DFT results

monoclinic ZnAs$_2$, manganese-on-arsenic substitution (site 3 of 4), sublattice concentration 1/16 | DFT (PBEsol) | net spin moment of the cell: 4 μB | largest spin moment on one atom: 3.478 μB
K2Li2SnTe4 [Fmm2], (110) surface, 13.0 Å film | MACE-MPA-0+D3(BJ) (machine-learned potential) | surface energy: 0.33 J/m2
Mg$_4$Pt$_2$GaSi [P$\bar{6}$m2, hexagonal] | MACE-MPA-0 (machine-learned potential) | elastic constant C44: 48.29 GPa | Poisson's ratio (Hill average): 0.271 | longitudinal speed of sound in a polycrystal: 4.851 km/s | transverse speed of sound in a polycrystal: 2.720 km/s | elastic Debye temperature: 347.9 K
PtPd$_3$Al$_3$Si [R3, rhombohedral] | HSE06 hybrid DFT | density of states within about 0.4 eV of the Fermi level: 0.205 states/eV per atom
Ta2Mo5 [R-3m] | HSE12s | theoretical band gap: 0.00 eV
VCo$_2$NiSi$_5$ [P3m1, trigonal] | vdW-DF-C09 (remark: doubtful: it includes the strain energy of another functional's geometry) | formation energy: -0.47 eV/atom
BaSr2Zn [P4/mmm] | MACE-MPA-0 (machine-learned potential) | formation energy: -0.09 eV/atom
IrPdSi2 [Pmc21] | r2SCAN meta-GGA | density of states within about 0.2 eV of the Fermi level: 0.194 states/eV per atom
(110) Sc$_4$CoNi$_3$ surface [P4/mmm, tetragonal], film thickness 6.6 Å | HSE06 hybrid DFT | theoretical band gap: 0.00 eV
(100) Ir$_5$Rh$_4$ surface [I4/mmm, tetragonal], film thickness 4.0 Å | optB88-vdW | density of states within about 0.2 eV of the Fermi level: 1.864 states/eV per atom
BeHgZn3Te5 (100) surface [Imm2, no. 44], 4.3 Å thick | r2SCAN meta-GGA | surface energy: 0.23 J/m2
NaTl$_2$MnCl$_6$ [I4/m, tetragonal], lead-on-sodium substitution, sublattice concentration 1/5 | r2SCAN+rVV10 | net spin moment of the cell: 21 μB | largest spin moment on one atom: 3.971 μB
(010) Sr$_2$MgPt$_2$Sn$_3$ surface [Cm, monoclinic], film thickness 6.6 Å | r2SCAN meta-GGA | work function: 3.63 eV
(100) SrAu$_2$SnS$_4$ surface [I222, orthorhombic], film thickness 12.9 Å | r2SCAN meta-GGA | mean distance to the nearest neighbour: 2.395 Å | distance between the film's outermost nuclei: 13.35 Å | shortest distance between two atoms: 2.262 Å
Fe$_2$ZrSi$_2$ [I4/mmm, tetragonal] | r2SCAN meta-GGA | density of states within about 0.2 eV of the Fermi level: 0.657 states/eV per atom
HMnCl3, Cu substituting for Mn in a sheet, 1 in 6 | HSE12 (remark: not the ground state; doubtful) | ionization potential: 7.74 eV